First-principles data

According to hybrid DFT (HSE06), substitutional boron on the silicon site in the vicinity of the polar-face 4H-SiC/SiO$_{2}$ interface (1.5 Å into the amorphous SiO2 from interface 2, the C face, (000-1), of 4H-SiC against SiO2, at a site bonded to 1 C + 3 O) (remark: one site in one model; shallow levels aren't counted) has a stable charge state q at E$_{F}$ = E$_{V}$ (4H-SiC) of 1 e and a q(E$_{F}$ = E$_{C}$), 4H-SiC of -1 e.